First-principles data

Within rev-vdW-DF2, orthorhombic AuCo2Fe2Ti [Imm2] ((001) plane strained biaxially by +2%, remaining dimensions unchanged) (remark: doubtful) is found to have a density of states within about 0.2 eV of the Fermi level of 0.790 states/eV per atom, a spin polarisation near the Fermi level of -48.71 % and a largest spin moment on one atom of 2.366 μB.
Within PBEsol+D3(BJ), monoclinic AlGaI8Li2 [C2] (remark: doubtful) is found to have a hole mass (harmonic mean over directions) of 1.486 m_e.
Within rVV10, PtSnS2Se [C2/m] is found to have a formation energy of -0.39 eV/atom.
Within AM05+SOC, trigonal FeHfS2 [P-31m] (remark: not the ground state; doubtful: it includes the strain energy of another functional's geometry) is found to have an energy of mixing from HfS and FeS in the P63/mmc structure of 107.6 meV/atom.
delafossite AgInO2 was studied in DFT (PBEsol), where its highest zone-centre vibration of the computed cell equals 600.6 cm⁻¹.
Within OFR2, tetragonal Sb2W [I4/mcm] is found to have a density of states within about 0.4 eV of the Fermi level of 0.633 states/eV per atom.
Within HSE03+SOC, TaW3N4 [Amm2] is found to have a density of states within about 0.2 eV of the Fermi level of 0.393 states/eV per atom.
Within SCAN, CsCl-type RhIn [Pm-3m] is found to have a density of states within about 0.2 eV of the Fermi level of 0.586 states/eV per atom and a mean Fermi velocity of 4.090 10⁵ m/s.
Within MACE-MPA-0 (machine-learned potential), chalcopyrite BeGeN2 is found to have a lowest optical phonon at the zone centre (negative if imaginary) of 255.6 cm⁻¹.
Within PET-OMat-S (machine-learned potential), Ba2ZnSeO6 [Fm-3m] is found to have a longitudinal speed of sound in a polycrystal of 5.258 km/s, a transverse speed of sound in a polycrystal of 2.616 km/s and an elastic Debye temperature of 369.1 K.
Within vdW-DF3-opt1, monoclinic Ga3In3P4Sb2 [Cm] (biaxially strained by -0.8% in the (001) plane) is found to have a calculated band gap of 0.00 eV.
Within hybrid DFT (HSE06), monoclinic CdMg4O6Zn [C2/m] is found to have a volume of 10.0 Å³/atom.
γ-SeO2 [Pmc21] was studied in GLLB-SC, where its calculated smallest direct gap equals 6.153 eV.
Within DFT (PBEsol), orthorhombic Ba2CuGe6Ni [Amm2] is found to have a density of states within about 0.2 eV of the Fermi level of 0.316 states/eV per atom, a shear modulus (Hill average) of 46.44 GPa, a Young's modulus (Hill average) of 115.4 GPa, a Poisson's ratio (Hill average) of 0.243, a longitudinal speed of sound in a polycrystal of 4.453 km/s and a transverse speed of sound in a polycrystal of 2.596 km/s.
W3MoS3Se5 [P3m1] (+2% biaxial strain in the (0001) plane) was studied in PET-OMAD-S+D3(BJ) (machine-learned potential) (remark: without LO-TO splitting), where its highest zone-center phonon equals 409 cm-1.
orthorhombic CdPbSe2Sn2Te2 [Pmmm] was studied in DFT (r2SCAN), where its highest zone-centre vibration of the computed cell equals 137.2 cm⁻¹.
trigonal N3TiVZr [P312] was studied in PET-OMat-S (machine-learned potential) (remark: without LO-TO splitting), where its highest zone-center phonon equals 586 cm-1.
Within PET-OMAD-S (machine-learned potential), tetragonal Ge6PbSi [I-4] ((001) plane strained biaxially by +3%, remaining dimensions unchanged) is found to have a lowest optical phonon at the zone centre (negative if imaginary) of 58.45 cm⁻¹.
Within DFT (PBEsol), KBiSn2O6 [P4mm] is found to have an electron effective mass of 0.26 m_e.
Within PET-OMAD-S (machine-learned potential), trigonal Al4AsP3 [P3m1] is found to have a formation energy of -0.53 eV/atom.
Within DFT (r2SCAN), GaAlNP [Cc] is found to have an electron effective mass of 0.35 m_e.
tetragonal BiCs2F5O [I4mm] was studied in GW (G0W0 from HSE06), where its calculated band gap equals 5.75 eV.
Within DFT (r2SCAN), LaAuGa2 [R-3m] (-1.5% biaxial strain in the (0001) plane) (remark: without LO-TO splitting) is found to have a highest zone-center phonon of 190 cm-1.
Ti2MoRu [Fm-3m] was studied in WC, where its volume equals 14.8 Å³/atom.